[transition-state theory on r2SCAN+rVV10 with PBEsol's prefactor] a single Au adatom on Pd(100) (remark: this method missed its lab check on barriers; the slab's magnetism may be an artefact): single-path hopping rate in the most favourable direction at 25 °C = 13 s⁻¹, single-path hopping rate in the most favourable direction at 100 °C = 2300 s⁻¹, single-path hopping rate in the most favourable direction at 250 °C = 860000 s⁻¹, single-path hopping rate in the most favourable direction at 400 °C = 2.3e+07 s⁻¹
[transition-state theory on RPBE with r2SCAN+rVV10's prefactor] isolated Nb adatom on Cu(110) (remark: the same calculation in r2SCAN+rVV10 missed its lab check on barriers; the adatom is metastable, as it's lower once it enters or rearranges the surface; functionals disagree on its spin): single-path hopping rate in the most favourable direction at 25 °C = 6.3e+09 s⁻¹, single-path hopping rate in the most favourable direction at 100 °C = 2e+10 s⁻¹, single-path hopping rate in the most favourable direction at 250 °C = 7.4e+10 s⁻¹
[transition-state theory on PBEsol] single Au adatom on monolayer h-BN under 3% of biaxial tension (remark: the same calculation in r2SCAN+rVV10 missed its lab check on barriers; the prefactor is assumed, and may be tenfold off; only a scale, as the barrier is under 3 kT): single-path hopping rate in the most favourable direction at 25 °C = 1.3e+12 s⁻¹, single-path hopping rate in the most favourable direction at 100 °C = 2.2e+12 s⁻¹, single-path hopping rate in the most favourable direction at 250 °C = 4.4e+12 s⁻¹, single-path hopping rate in the most favourable direction at 400 °C = 6.9e+12 s⁻¹
[transition-state theory on HSE06//r2SCAN+rVV10 with r2SCAN+rVV10's prefactor] lone hafnium adatom on monolayer WSe2 (remark: the same calculation in r2SCAN+rVV10 missed its lab check on barriers; the adatom is metastable, as it's lower once it enters or rearranges the surface): single-path hopping rate in the most favourable direction at 25 °C = 1100 s⁻¹, single-path hopping rate in the most favourable direction at 100 °C = 96000 s⁻¹, single-path hopping rate in the most favourable direction at 250 °C = 1.6e+07 s⁻¹, single-path hopping rate in the most favourable direction at 400 °C = 2.8e+08 s⁻¹